## Zn2Ge (Fm-3m)
DFT-r2SCAN results
unit-cell parameter a: 5.958 Å
D_calc: 6.389 g/cm3
mean distance to the closest neighbouring atom: 2.580 Å
mean interatomic distance between zinc and its 4 nearest neighbouring atoms: 2.580 Å